Simulation summary

When nickel on the gold site (NiAu) in PtAu2Zn (space group P4/mmm) (substitution level 1/16) is calculated with r2SCAN meta-GGA, the substitution energy E_sub is 0.10 eV.